DFT results

| crystal | case | method | remark | result |
|---|---|---|---|---|
| gas-phase reaction Ru(C2H5)Cp(CO)2 + HOSiH2OSiH2OH → Ru(OSiH2OSiH2OH)Cp(CO)2 + C2H6 | path: proton relay through the neighboring OH; second reactant: a molecular model of a pair of neighbouring silanols; surface modeled: silica | ωB97X-D3(BJ) | - | transition-state entropy at 298 K and 1 bar (relative to the separated reactants, singlet path, step 1 of 2) -203.3 J/(mol K); zero-point contribution to the transition-state enthalpy (relative to the separated reactants, singlet path, step 1 of 2) -7.2 kJ/mol |
| protonolysis reaction SiCl(CH$_3$)$_3$(g) + PH$_3$(g) → CH$_3$Si(CH$_3$)$_2$PH$_2$(g) + HCl(g) | - | ωB97X-D3(BJ) | - | transition-state entropy at 298 K and 1 bar (relative to the separated reactants, singlet path, step 1 of 2) -153.9 J/(mol K); zero-point contribution to the transition-state enthalpy (relative to the separated reactants, singlet path, step 1 of 2) 8.6 kJ/mol |
| gas-phase oxidative addition of N$_2$H$_4$ to MoI$_4$ to form Mo(NH$_2$)$_2$I$_4$ | - | ωB97X-D3(BJ) | - | transition-state entropy at 298 K and 1 bar (relative to the separated reactants, triplet path, step 2 of 2) -168.4 J/(mol K); zero-point contribution to the transition-state enthalpy (relative to the separated reactants, triplet path, step 2 of 2) -2.6 kJ/mol |
| silylation channel of the gas-phase RhCl(PF3)2 + SiHCl3 reaction leading to Rh(SiCl3)(PF3)2 + HCl | - | ωB97X-D3(BJ) | - | transition-state entropy at 298 K and 1 bar (relative to the separated reactants, singlet path, step 2 of 2) -177.6 J/(mol K); zero-point contribution to the transition-state enthalpy (relative to the separated reactants, singlet path, step 2 of 2) -6.5 kJ/mol |
| exchange reaction Pt(CH$_2$CHCH$_2$)$_2$(g) + SiCl(CH$_3$)$_3$(g) → Pt(CH$_2$CHCH$_2$)Cl(g) + Si(CH$_2$CHCH$_2$)(CH$_3$)$_3$(g) | - | ωB97X-D3(BJ) | - | transition-state entropy at 298 K and 1 bar (relative to the separated reactants, singlet path, step 2 of 2) -178.8 J/(mol K); zero-point contribution to the transition-state enthalpy (relative to the separated reactants, singlet path, step 2 of 2) 5.6 kJ/mol |
| the gas-phase ligand exchange Ni(EtCp)2 + AlCl3 → Ni(EtCp)Cl + Al(EtCp)Cl2 | - | ωB97X-D3(BJ) | - | transition-state entropy at 298 K and 1 bar (relative to the separated reactants, triplet path, step 1 of 2) -198.1 J/(mol K); zero-point contribution to the transition-state enthalpy (relative to the separated reactants, triplet path, step 1 of 2) 3.4 kJ/mol |
| the gas-phase ligand exchange SiH(CH3)3 + SiCl(CH3)3 → SiHCl(CH3)2 + Si(CH3)4 | - | ωB97X-D3(BJ) | - | transition-state entropy at 298 K and 1 bar (relative to the separated reactants, singlet path, step 2 of 2) -168.1 J/(mol K); zero-point contribution to the transition-state enthalpy (relative to the separated reactants, singlet path, step 2 of 2) 2.3 kJ/mol |
| gas-phase ligand exchange PtH2(MeCp)(CH3) + AlH3 → PtH3(MeCp) + AlH2(CH3) | - | ωB97X-D3(BJ) | - | transition-state entropy at 298 K and 1 bar (relative to the separated reactants, singlet path, step 2 of 2) -154.1 J/(mol K); zero-point contribution to the transition-state enthalpy (relative to the separated reactants, singlet path, step 2 of 2) 7.1 kJ/mol |
| gas-phase ligand exchange Ir(acac)(cod) + AlCl3 → Ir(cod)Cl + Al(acac)Cl2 | acac: acetylacetonate, cod: 1,5-cyclooctadiene | ωB97X-D3(BJ) | - | transition-state entropy at 298 K and 1 bar (relative to the separated reactants, singlet path, step 1 of 2) -180.4 J/(mol K); zero-point contribution to the transition-state enthalpy (relative to the separated reactants, singlet path, step 1 of 2) 0.6 kJ/mol |
| the gas-phase oxygen transfer RuH2(PF3)3 + N2O → RuH2(O)(PF3)3 + N2 | - | ωB97X-D3(BJ) | - | transition-state entropy at 298 K and 1 bar (relative to the separated reactants, triplet path, step 1 of 2) -146.0 J/(mol K); zero-point contribution to the transition-state enthalpy (relative to the separated reactants, triplet path, step 1 of 2) -4.6 kJ/mol |
| homogeneous gas reaction in which RhCl3 oxidatively adds Si2H6 to afford Rh(SiH3)2Cl3 | - | ωB97X-D3(BJ) | a ground state's spin is unsure | transition-state entropy at 298 K and 1 bar (relative to the separated reactants, triplet path, step 2 of 2) -164.6 J/(mol K); zero-point contribution to the transition-state enthalpy (relative to the separated reactants, triplet path, step 2 of 2) 4.4 kJ/mol |
| the gas-phase ligand exchange Mo(N(CH3)2)4 + Si2H6 → MoH(N(CH3)2)3 + CH3N(CH3)SiH2SiH3 | - | ωB97X-D3(BJ) | - | transition-state entropy at 298 K and 1 bar (relative to the separated reactants, triplet path, step 1 of 2) -178.6 J/(mol K); zero-point contribution to the transition-state enthalpy (relative to the separated reactants, triplet path, step 1 of 2) 13.7 kJ/mol |
| protonolysis reaction RhF$_6$(g) + HCOOH(g) → Rh(HCOO)F$_5$(g) + HF(g) | - | ωB97X-D3(BJ) | - | transition-state entropy at 298 K and 1 bar (relative to the separated reactants, quartet path, step 1 of 3) -128.7 J/(mol K); zero-point contribution to the transition-state enthalpy (relative to the separated reactants, quartet path, step 1 of 3) -1.6 kJ/mol |
| gas-phase ligand exchange Rh(acac)(cod) + BCl$_3$ → Rh(cod)Cl + BCl$_2$OC(CH$_3$)(CHC(CH$_3$)(O)) | acac: acetylacetonate, cod: 1,5-cyclooctadiene | ωB97X-D3(BJ) | - | transition-state entropy at 298 K and 1 bar (relative to the separated reactants, singlet path, step 2 of 2) -179.9 J/(mol K); zero-point contribution to the transition-state enthalpy (relative to the separated reactants, singlet path, step 2 of 2) 2.8 kJ/mol |
| reaction of IrCl(CO)$_3$ with SiHCl$_3$ to form Ir(SiCl$_3$)(CO)$_3$ and HCl in the gas phase | - | ωB97X-D3(BJ) | - | transition-state entropy at 298 K and 1 bar (relative to the separated reactants, singlet path, step 2 of 2) -172.9 J/(mol K); zero-point contribution to the transition-state enthalpy (relative to the separated reactants, singlet path, step 2 of 2) -8.5 kJ/mol |